Calculated properties

- cluster of 4 Re atoms on a MoTe$_{2}$ monolayer: r2SCAN+rVV10 (remark: this method missed its lab check; reactions weren't searched for, so a lower one may exist) energy of the surface-bond-breaking configuration relative to the lowest-energy intact configuration -9.03 eV
- a 4-atom Al cluster on α-cristobalite SiO2(101) with 2.4 OSiMe3 and 2.4 OH per nm²: r2SCAN+rVV10 (remark: this method missed its lab check; reactions weren't searched for, so a lower one may exist) energy of the surface-bond-breaking configuration relative to the lowest-energy intact configuration -1.75 eV